First-principles data

With r2SCAN, we obtain for the (10-11) surface of Mn3Al10 [P63/mmc] (ending in Al (out of 3 Al) over 2 Al and, on the other side, ending in 2 Al (out of 3 Al) over Mn2Al, 3 Al and 2 Al) a surface energy averaged over both terminations of 1.53 J/m2 and an average isotropic surface stress (positive = tensile) of 1.1 N/m.

Calculations on Al₂MgCa₄Si₃O₁₄(100) surface [P1] (outermost layer 2 Ca (out of 3 Ca), subsurface O and, on the other side, outermost layer Ca (out of 3 Ca), subsurface Ca) with r2SCAN yield a surface energy averaged over both terminations of 1.13 J/m2 and an average isotropic surface stress (positive = tensile) of -2.0 N/m.

Calculations on Sn₃Ba₅(101) surface [I4/mcm] (outermost layer Ba, subsurface Ba and Sn and, on the other side, outermost layer Ba, subsurface Sn, Ba, Sn, Ba and Sn) with r2SCAN yield a surface energy averaged over both terminations of 0.52 J/m2 and an average isotropic surface stress (positive = tensile) of 0.4 N/m.

Calculations on Heusler AlPd₂Sc(100) surface (outermost layer 2 Pd, subsurface ScAl and, on the other side, outermost layer ScAl, subsurface 2 Pd) with r2SCAN yield a surface energy averaged over both terminations of 1.74 J/m2 and an average isotropic surface stress (positive = tensile) of 2.5 N/m.

With r2SCAN, we obtain for AlAg₂BSe₄(101) surface [I4̄] (outermost layer Ag, subsurface Se and, on the other side, outermost layer Se, subsurface B) a surface energy averaged over both terminations of 0.29 J/m2 and an average isotropic surface stress (positive = tensile) of 0.3 N/m.

Calculations on Y₁₅GdO₂₄(001) surface [C2] (outermost layer YO₂, subsurface O, 2 Y, O, YO₂, YO₃ and 2 Y and, on the other side, outermost layer YO₃, subsurface GdY) with r2SCAN yield a surface energy averaged over both terminations of 1.33 J/m2, a height of occupied surface states above the valence-band maximum (VBM) of 0.29 eV, an empty surface state depth below E_C of 0.76 eV and an average isotropic surface stress (positive = tensile) of 0.3 N/m.

Calculations on the (10-12) surface of ScAuGe [P63mc] (ending in half a plane of Au over Ge and 2 Sc and, on the other side, ending in half a plane of Au over Ge) with r2SCAN yield a surface energy averaged over both terminations of 1.27 J/m2 and an average isotropic surface stress (positive = tensile) of 1.1 N/m.

With r²SCAN+U, we obtain for the (010) surface of Cu3GaV4O14 [P1] (ending in O over VO (out of V2O), O, O, Ga and O and, on the other side, ending in O over O, V (out of V2O), O, O, Cu and O) a surface energy averaged over both terminations of 0.70 J/m2 and an average isotropic surface stress (positive = tensile) of 0.4 N/m.

With r2SCAN, we obtain for BeHgS₂(110) surface [Pna2₁] (outermost layer BeS, subsurface BeS and, on the other side, outermost layer S, subsurface Be) a surface energy averaged over both terminations of 0.39 J/m2 and an average isotropic surface stress (positive = tensile) of 0.2 N/m.

With r2SCAN, we obtain for VCu₃SeS₃(022̄1) surface [R3m] (outermost layer V, subsurface 2 S and, on the other side, outermost layer 3 Cu, subsurface S) a surface energy averaged over both terminations of 0.67 J/m2 and an average isotropic surface stress (positive = tensile) of 0.3 N/m.

Calculations on the (001) surface of HoCo2Si2 [I4/mmm] (ending in Ho over Si and, on the other side, ending in Si over 2 Co) with r2SCAN yield a surface energy averaged over both terminations of 1.88 J/m2 and an average isotropic surface stress (positive = tensile) of 0.3 N/m.

With r2SCAN, we obtain for InZr₆Sc(101) surface [P4/mmm] (outermost layer ScZr, subsurface 2 Zr and, on the other side, outermost layer 2 Zr, subsurface ZrIn) a surface energy averaged over both terminations of 1.81 J/m2 and an average isotropic surface stress (positive = tensile) of 1.7 N/m.

Calculations on the (01-12) surface of ZnGeAs2 [R3m] (ending in half a plane of Zn over 2 As and, on the other side, ending in half a plane of Zn over Ge) with r2SCAN yield a surface energy averaged over both terminations of 0.70 J/m2 and an average isotropic surface stress (positive = tensile) of 1.1 N/m.

With r2SCAN, we obtain for CrMgO₄(001) surface [C2/m] (outermost layer O, subsurface Cr and, on the other side, outermost layer 2 O, subsurface Mg) a surface energy averaged over both terminations of 0.44 J/m2, a height of occupied surface states above the valence-band maximum (VBM) of 0.37 eV and an average isotropic surface stress (positive = tensile) of 1.3 N/m.

Calculations on the (110) surface of AgMn4O8 [I4/m] (ending in Ag over O and, on the other side, ending in O over Mn) with r2SCAN yield a surface energy averaged over both terminations of 0.89 J/m2 and an average isotropic surface stress (positive = tensile) of -0.3 N/m.

With r2SCAN, we obtain for FeN(111) surface [F4̄3m] (outermost layer Fe, subsurface N and, on the other side, outermost layer N, subsurface Fe) a surface energy averaged over both terminations of 1.68 J/m2 and an average isotropic surface stress (positive = tensile) of 1.1 N/m.

Calculations on the (0001) surface of Hf3Cu4Si2 [P-62m] (ending in Hf3Cu over Cu3Si2 and, on the other side, ending in Cu3Si2 over Hf3Cu) with r2SCAN yield a surface energy averaged over both terminations of 2.45 J/m2 and an average isotropic surface stress (positive = tensile) of 1.6 N/m.

Calculations on PdIrMg₄Si₂(101̄0) surface [P6̄m2] (outermost layer 2 Si, subsurface Mg₂Ir and, on the other side, outermost layer Mg₂Pd, subsurface Mg₂Ir) with r2SCAN yield a surface energy averaged over both terminations of 1.48 J/m2 and an average isotropic surface stress (positive = tensile) of 1.5 N/m.

With r2SCAN, we obtain for Rh₃ScSi₇(0001) surface [R3̄c] (outermost layer Sc, subsurface 3 Si and, on the other side, outermost layer 3 Si, subsurface Rh₃Si) a surface energy averaged over both terminations of 1.66 J/m2 and an average isotropic surface stress (positive = tensile) of 1.2 N/m.

With r2SCAN, we obtain for V₂InO₅(001) surface [Cmcm] (outermost layer InO, subsurface O and, on the other side, outermost layer O, subsurface VO) a surface energy averaged over both terminations of 0.92 J/m2 and an average isotropic surface stress (positive = tensile) of 2.9 N/m.

With r2SCAN, we obtain for the (110) surface plane of mayenite electride (Al₇Ca₆O₁₆) (outermost layer O, subsurface Ca₂Al and, on the other side, outermost layer O, subsurface CaAlO) a surface energy averaged over both terminations of 1.24 J/m2 and an average isotropic surface stress (positive = tensile) of 0.6 N/m.

Calculations on the (100) surface of TmPtSi [Pnma] (ending in Si over Pt and, on the other side, ending in 2 Tm over Si) with r2SCAN yield a surface energy averaged over both terminations of 1.79 J/m2 and an average isotropic surface stress (positive = tensile) of 1.4 N/m.

With r2SCAN, we obtain for Bi₂Pd₃S₂(100) surface [I2₁3] (outermost layer PdS₂, subsurface 2 Pd and, on the other side, outermost layer Pd₂Bi₄, subsurface PdS₂) a surface energy averaged over both terminations of 0.64 J/m2 and an average isotropic surface stress (positive = tensile) of 0.7 N/m.

Calculations on the (110) surface of Dy3InS6 [Pnnm] (ending in In2S3 (out of In2S4) over S and, on the other side, ending in S (out of In2S4) over S) with r2SCAN yield a surface energy averaged over both terminations of 0.79 J/m2, a height of occupied surface states above the valence-band maximum (VBM) of 0.76 eV and an average isotropic surface stress (positive = tensile) of 1.1 N/m.